When InGaO$_{3}$ in R3c is calculated with r2SCAN, the formation energy is -1.93 eV/atom.

When NiMnIn2O6 in P21/c is calculated with r2SCAN+U, the formation energy is -1.75 eV/atom.